Simulation summary

crystal  space group  case  method  remark  result
Q³ α-cristobalite SiO2(101) surface (4.9 SiOH nm⁻²)  -  band of the skeletal bend at C bonded to three C and Hf (mixed with the C-C stretch of CH3 bonded to C; 4 modes per cell) at the reacting site after the step O-H* + Hf(MeCp)2Me(OMe) → O-Hf(MeCp)2(OMe)* + CH4, 1.6 nm² cell  r2SCAN+rVV10  such values missed their lab check in r2SCAN+rVV10; the product may have lower forms  harmonic wavenumber of the lowest mode in the band 630 1/cm; maximum harmonic wavenumber among the band's modes 646 1/cm
gas-phase reaction BH2OCH(CH2N(CH3)2)(CH3) → BH2OCHCH2N(CH3)2 + CH3  -  -  ωB97M-V//PBE0-D3(BJ)  not checked against measurements  enthalpy change for the reaction at 298 K 346.9 kJ mol⁻¹
C  Fd-3m  Y on C's site, neutral, 1 unpaired electron  r2SCAN + T-matrix and Boltzmann transport  this method missed its lab check; leaves out scattering by the defect's spin or reorientation; rough, as it's largely extrapolated to long waves; rough, as a distortion around the defect is nearly unstable  lattice thermal conductivity κL (300 K, 1e21 defects/cm³) 56.7 W m-1 K-1
amorphous InGaZnO4 of low density (4.75 g/cm³)  -  O atom (bonded to 1 Ga and 2 Zn; 3.40 Å from the defect) at an O vacancy holding one H (charge -1; as H on metal; the missing O was bonded to 1 In and 2 Ga; nearest metals Ga at 1.6 Å, Ga at 1.8 Å, In at 2.3 Å, Zn at 3.2 Å and Zn at 3.2 Å)  LAK on r2SCAN geometries  such values missed their lab check; a learned potential made the glass; metals trap two of the electrons, and in HSE06 such forms are almost never as stable as charge +1  electric quadrupole coupling constant C_Q of the O-17 nucleus 4.79 MHz
disordered RuO2 layer on Ru(0001), with 3.8 OH per nm² (a model of ruthenium's native oxide)  -  full inhibitor layer of acetylacetone (enol) (bound by Hacac + OH* → C5H7O2* + H2O), 1.57 nm² cell, 2.5 molecules per nm²  r2SCAN+rVV10  this method missed its lab check on layers' densities and losses; one patch of a glass that a learned potential made; sensitive to the site  reaction energy per molecule, averaged over the layer -0.49 eV; reaction energy of putting back the most weakly held molecule 0.10 eV
porous OSG (SiCOH) network of composition Si27C18O45H54 with three Si atoms for every two methyl groups  -  one Kr atom, at one cell's lowest site, centred 2.85 Å from the nearest atom of the undisturbed glass, closest contact Kr to H 3.07 Å, at rest  r2SCAN+rVV10  the glass is a bond-switching model  krypton partial charge from Bader analysis 0.01 e; largest single-atom displacement of the glass network 0.29 angstrom; ΔE_strain of the amorphous host 0.00 eV
MgO  Fm-3m  substitutional manganese on the magnesium site, charge +2, 3 unpaired electrons, no free-carrier scattering, 1e20 defects/cm³, 300 K, relaxation-time approximation  r2SCAN + T-matrix and Boltzmann transport  this method missed its lab check on dopants that give free carriers; the defect's scattering is probably a little low; leaves out scattering by the defect's spin or reorientation  frequency below which phonons carry 50% of the heat 5.7 THz; phonon mean free path ℓ at which the normalised accumulated κ is 50% 35 nm
interstitial H at the metastable form of the coincidence interface of tetragonal MoSi2(110) with O-terminated α-quartz SiO2(0001)  -  one solute atom per 1.59 nm², matched at 9:7 surface cells, rotated by 19°, SiO2 strained by 4.4% and 4%  DFT-r2SCAN  not checked against measurements; an idealized interface, with no sites tried inside the SiO2; the partner has distorted; the clean interface may be only metastable; the host has moments that may be an artifact; the fracture surfaces are metastable; the conductor would break within itself first; the bare oxygen-rich face may have a lower form  free-surface segregation energy (interstitial, bulk MoSi2 reference, solute on the MoSi2 fracture face, negative = binding) -1.93 eV
CH3CHC(O)CHCHCHCH* + O* → CH3CHC(O)CHCHCHC* + OH* on Ir(111)  -  -  rev-vdW-DF2  this method missed its lab check  transition-state energy relative to the separately adsorbed reactants 1.43 eV
gaseous CHBrI⁺  -  singlet, cation of: bromoiodomethyl radical  ωB97X-D3(BJ)  -  ZPE 0.432 eV
amorphous In-Ga-Zn oxide (In:Ga:Zn = 1:1:2)  -  Zn atom (bonded to 4 O; 2.93 Å from the defect) at an O vacancy (charge +2; the missing O was bonded to 1 In, 1 Ga and 2 Zn; nearest metals Zn at 2.4 Å, In at 2.5 Å, Zn at 2.7 Å, Zn at 2.9 Å and Ga at 3.0 Å)  LAK on r2SCAN geometries  such values missed their lab check; a learned potential made the glass; includes a lasting rearrangement of the glass  ⁶⁷Zn quadrupolar coupling constant C_Q 21.0 MHz
wurtzite GaN doped with 16.7% B on the cation sites  -  (0001) film at +2% biaxial strain, one quasi-random Ga40B8N48 cell  DFT-r2SCAN  the same calculation in r2SCAN+rVV10 missed its lab check  in-plane optical dielectric constant (perpendicular to c) 5.51; ε∞ parallel to c 5.50
gas-phase dissociation Ca(allyl)⁻ → Ca + allyl⁻  -  -  ωB97M-V//ωB97X-D3(BJ)  not checked against measurements  E_diss at 0 K 1.77 eV
wurtzite ZnO doped with 8.33% Ca on the cation sites  -  (0001) film at +1% biaxial strain, one quasi-random Zn44Ca4O48 cell  r2SCAN+rVV10  this method missed its lab check  in-plane optical dielectric constant (perpendicular to c) 4.23; ε∞ parallel to c 4.25
4-atom Pd cluster on the bare m-HfO2(-111) surface  -  lowest form found, unreacted with the surface  DFT-PBEsol  the same calculation in r2SCAN+rVV10 missed its lab check  Eb = [n E_adatom/slab − E_cluster/slab − (n − 1) E_slab]/n 0.65 eV; reaction energy for cluster(N) → cluster(N−1) + isolated adatom, all adsorbed 1.45 eV; E_f/atom, referenced to the bulk metal 1.49 eV; per-atom atomisation energy of the adsorbed cluster into gas-phase atoms, leaving the clean slab 2.96 eV; energy cost of dividing into two surface-bound clusters with 2 and 2 atoms 2.06 eV
the reaction cyclo[C(CHCH2)CHCHCHCH]* → cyclo[C(CHCH)CHCHCHCH]* + H* on Rh(111)  -  -  RPBE//rev-vdW-DF2  not checked against measurements  energy change of the surface reaction, each species adsorbed on its own 0.12 eV
amorphous InGaZnO_x (In/Ga/Zn molar ratio 10/1/1)  -  O atom (bonded to 3 In at 2.06 to 2.10 Å), defect-free, quenched sample 1  r2SCAN with semicore states  such values missed their lab check; a learned potential made the glass  electric quadrupole coupling constant C_Q of the O-17 nucleus 5.60 MHz
gas-phase oxidative addition Rh(MeCp) + SiH2Cl2 → Rh(SiH2Cl)(MeCp)Cl  -  -  ωB97M-V//ωB97X-D3(BJ)  this method missed its lab check on activation energies  relative enthalpy ΔH of the singlet TS in step 2 of 2 at 298 K (separated reactants as zero) -121.5 kJ mol⁻¹
the gas-phase dissociative electron attachment e⁻ + SiCl(SH) → SiCl⁻ + SH  -  -  CCSD(T)//ωB97X-D3(BJ)  not checked against measurements  reaction threshold energy from thermochemistry at 0 K 2.39 eV
β-Si3N4  P63/m  vacancy–hydrogen defect pair (v_N–H_i), in its lowest form at each charge  DFT-HSE06  it may have changed its form; not checked against measurements  ΔE_form (+2% biaxial strain, (001) plane, q = +2, EF at VBM) -484 meV
pristine Cu(111)  -  reaction [C2H5S]* + Hf(NMe2)4 → NMe2* + [C2H5S]Hf(NMe2)3 (Hf(NMe2)4 = tetrakis(dimethylamido)hafnium) at a full inhibitor layer of ethanethiol (bound by EtSH → C2H5S* + ½ H2; 6.1 per nm²), less one molecule per cell,, 1.48 nm² cell  r2SCAN+rVV10  not checked against measurements; from a constrained structure, not a true saddle  transition-state energy relative to the separated reactants 1.05 eV; barrier height measured from the adsorbed state 1.83 eV
regular Ga-O bond near the interface of amorphous Al2O3 on β-Ga2O3(-201)  -  1.8 Å into the β-Ga2O3 from interface 1, total charge 0, reaction: Ga-O + H2 → Ga-H + H-O  r2SCAN+rVV10  one path at one site in one model; an end point may not be fully relaxed; the reactants have a lower arrangement; the products have a lower arrangement; not checked against measurements  reaction energy, ΔE 0.95 eV
D022 TaPd3  -  averaged over orientations, single crystal with fully diffuse surfaces  r2SCAN + spin-orbit coupling + a Boltzmann size-effect model  not checked against measurements; its bulk resistivity comes from a calculation that missed its lab check  resistivity of a 5 nm wide square wire at 295 K 41.9 μΩ·cm; resistivity of a 10 nm wide square wire at 295 K 26.2 μΩ·cm; resistivity of a 20 nm wide square wire at 295 K 18.1 μΩ·cm; resistivity of a 50 nm wide square wire at 295 K 13.4 μΩ·cm
dissociative electron ionisation of an isolated RuCl(NH2) molecule into Ru(NH2)⁺, atomic chlorine and 2 outgoing electrons  -  -  PBE0-D3(BJ)//ωB97X-D3(BJ)  not checked against measurements  reaction threshold energy from thermochemistry at 0 K 11.38 eV